DFT results

According to r²SCAN, TaAl3 [I4/mmm, #139] (D022 lattice held at a constant hydrostatic pressure of 4 GPa and strained in tension along [001], other stresses relaxed, stress and strain counted from the state at pressure) (remark: past the first instability in r2SCAN) has a lateral strain ε_lat parallel to [100] at 32.5% axial extension of -2.4 %.